Calculated properties

With LAK on r2SCAN geometries, we obtain for InAlP2 (P-4m2) with O on 3.12% of the P sites (6.8×10²⁰ cm⁻³) (ordered alloy, periodic array of neutral dopants, at the undoped r2SCAN lattice, no spin-orbit coupling) (remark: not checked against measurements) a CBM weight on O of 0.7 % and a conduction band edge spin splitting (minority minus majority) of 0.011 eV.